Computed values

Calculations on Sb substituting for In (site 1 of 2) in In3Te4 (R-3m) (1 in 12) with HSE06 (remark: doubtful: it includes the strain energy of another functional's geometry) yield a substitution energy of 0.87 eV.

With TM, we obtain for Ce substituting for Ca in orthorhombic CaTiO3 (Pnma) (1 in 8) (remark: doubtful: it includes the strain energy of another functional's geometry) a substitution energy of -0.70 eV.